{"compound": "T-phase (P4mm) BaTiO3 (001) layer between two grounded Pt (001) contacts", "system": "17 cation planes thick, ending in BaO, at -3% biaxial strain, fcc Pt strained to fit the film, abrupt single-domain model, at the interface that the polarization points toward", "method": "r2SCAN+rVV10", "remark": "not checked against measurements", "Ba(film)–Pt(electrode) contacts per unit interface area [per nm²]": 33.8, "shortest Ba(film)–Pt(electrode) distance [angstrom]": 3.10, "mean interfacial bond length between film Ba and electrode Pt [angstrom]": 3.90}